Computed values

r2SCAN meta-GGA gives monoclinic Zn2Ge2AsP3 (C2) a calculated E_g^dir of 1.52 eV.
r2SCAN meta-GGA gives a chemically disordered alloy of TixZn1−xNiSb (x = 0.25) (F-43m) a volume of 17.1 Å³/atom.